crystal & case & functional & remark & result \\
\hline
superlattice of alternating (110) layers of rock-salt MgO and BeO & 4 and 2 cation planes in turn, stress-free, space group P21, pseudocubic axes a ≤ b, single domain at 0 K and fixed strain & DFT (LDA) & not checked against measurements; r2SCAN+rVV10 misses the rise in permittivity seen in real (Be,Mg)O films & finite-field dielectric constant along the stacking direction between ±1 MV/cm 8.89; induced polarization perpendicular to the layers at E = 1 MV/cm 0.70 μC/cm²; energy storage density at 1 MV/cm perpendicular to the layers 0.35 J/cm³ \\
TiO$_{2}$:La (rutile, 2 La_Ti + 1 V_O in 8 f.u.) & most stable ordering in the search, (001) layer under 0% equibiaxial strain, P1 phase, a ≤ b along the ideal rutile axes, evaluated for one domain at constant strain and 0 K & DFT (LDA) & the same calculation in r2SCAN+rVV10 missed its lab check; the rutile cell is partly reconstructed; undoped rutile TiO2 comes out much too soft & cross-plane relative permittivity ε$_{r}$ from the D–E chord between ±1 MV/cm 24.8; electric-field-induced polarisation at 1 MV/cm along the stiffer of the two film-normal directions 2.08 μC/cm²; energy-storage density W at 1 MV/cm normal to the film in the stiffer sense 1.03 J/cm³ \\
Sr$_{5}$Ti$_{4}$O$_{13}$ in the Ruddlesden-Popper structure & (001) film at -0.5% biaxial strain, space group Ccce, the ideal Ruddlesden-Popper cell's axes a ≤ b, single domain at 0 K and fixed strain & DFT-PBEsol & the same calculation in r2SCAN+rVV10 missed its lab check & cross-plane relative permittivity ε$_{r}$ from the D–E chord between ±1 MV/cm 55.2; change in out-of-plane polarization from 0 to 1 MV/cm 4.80 μC/cm²; energy stored per unit volume at a through-thickness field of 1 MV/cm 2.38 J/cm³ \\
BaTiO$_{3}$ in its perovskite form & (111) film clamped to the lattice of SrRuO3, space group R3m, pseudocubic axes a ≤ b ≤ c, single domain at 0 K and fixed strain & DFT (LDA) & the same calculation in r2SCAN+rVV10 missed its lab check; seems to include a switch that may be irreversible; the cell is polar, so this may be a frozen ferroelectric's response & cross-plane relative permittivity ε$_{r}$ from the D–E chord between ±1 MV/cm 317; electric-field-induced polarisation at 1 MV/cm along the stiffer of the two film-normal directions 8.45 μC/cm²; energy-storage density W at 1 MV/cm normal to the film in the stiffer sense 3.74 J/cm³ \\
TiO$_{2}$ in the anatase structure & film orientation: (100), biaxial strain: 0%, SG: I41/amd, axes: ideal anatase cell, T: 0 K, single domain, constant strain & r2SCAN+rVV10 with PBEsol's Born charges and ε∞ & this method missed its lab check & cross-plane relative permittivity ε$_{r}$ from the D–E chord between ±1 MV/cm 57.4; change in out-of-plane polarization from 0 to 1 MV/cm 4.99 μC/cm²; energy stored per unit volume at a through-thickness field of 1 MV/cm 2.48 J/cm³ \\